Computed values

SnZr2B2 (space group No. 166)
functional: DFT-PBEsol
mean linear thermal expansion at 300 K in the full quasi-harmonic approximation by PBEsol: 7.4 10⁻⁶/K
share of the other modes' expansion at 300 K that stiffening modes cancel, by PBEsol: 0.0 %

Tl2ThSnTe4 (space group C2/m)
functional: DFT-PBEsol
mean linear thermal expansion at 300 K in the full quasi-harmonic approximation by PBEsol: 22.0 10⁻⁶/K
share of the other modes' expansion at 300 K that stiffening modes cancel, by PBEsol: 0.0 %

PaSmN2 (space group No. 166)
functional: DFT-PBEsol
mean linear thermal expansion at 300 K in the full quasi-harmonic approximation by PBEsol: 6.3 10⁻⁶/K
share of the other modes' expansion at 300 K that stiffening modes cancel, by PBEsol: 0.0 %
absolute value of the mean linear thermal expansion at 300 K by PBEsol: 6.1 10⁻⁶/K

Mg3Ir4Ge (space group Im-3m)
functional: DFT-PBEsol
mean linear thermal expansion at 300 K in the full quasi-harmonic approximation by PBEsol: 10.9 10⁻⁶/K
share of the positive part of the expansion at 300 K that modes with a negative Grüneisen parameter cancel, by PBEsol: 0.0 %

Tb3InN (space group Pm-3m)
functional: DFT-PBEsol
mean linear thermal expansion at 300 K in the full quasi-harmonic approximation by PBEsol: 8.8 10⁻⁶/K
share of the positive part of the expansion at 300 K that modes with a negative Grüneisen parameter cancel, by PBEsol: 0.0 %

GaGe2Sb (space group No. 160)
functional: DFT-PBEsol
mean linear thermal expansion at 300 K in the full quasi-harmonic approximation by PBEsol: 7.1 10⁻⁶/K
share of the other modes' expansion at 300 K that stiffening modes cancel, by PBEsol: 16 %

ThS2 (thorium disulphide) (space group No. 225)
functional: PBEsol, fully quasi-harmonic
mean linear thermal expansion at 300 K in the full quasi-harmonic approximation by PBEsol: 9.6 10⁻⁶/K

PtThSi (space group No. 109)
functional: DFT-PBEsol
mean linear thermal expansion at 300 K in the full quasi-harmonic approximation by PBEsol: 7.9 10⁻⁶/K
share of the other modes' expansion at 300 K that stiffening modes cancel, by PBEsol: 0.0 %
mismatch with 8 × 10⁻⁶/K of the mean linear thermal expansion from 300 to 1000 K by PBEsol: 0.0 10⁻⁶/K